Simulation summary

We ran PBEsol on HSE06 geometries on an N vacancy (charge +1; 1.6 Å into the GaN from the interface at the Ga face (0001) of GaN; nearest its centre are Ga at 2.0 Å, Ga at 2.0 Å and Ga at 2.0 Å) in a stack of epitaxial Al$_{0.25}$Ga$_{0.75}$N constrained to the in-plane lattice of its GaN(0001) substrate (remark: atoms' shifts narrowly missed their lab check; one small model of the interface; the alloy is an ordered stand-in) and found that its defect-induced Ga 2p XPS binding energy shift in the initial-state approximation, averaged over the 3 atoms forming the lower-valued of 2 sets located 2.0 Å from the center of the defect is 0.91 eV, its initial-state ΔBE(Ga 2p) due to the defect (single atom, higher ΔBE of 2 site types 2.0 Å from defect center) is 0.98 eV, its initial-state N 1s XPS shift produced by the defect at a single atomic site 3.1 Å from its center is 0.47 eV, its defect-induced N 1s XPS binding energy shift in the initial-state approximation, averaged over the 8 atoms forming the lower-valued of 2 sets located 3.2 Å from the center of the defect is 0.47 eV, its defect-induced initial-state N 1s binding-energy shift averaged over 3 atoms 3.2 Å from the defect center (higher-valued of 2 site types at that distance) is 0.51 eV and its initial-state Ga 2p XPS shift produced by the defect at a single atomic site 3.2 Å from its center is 0.33 eV.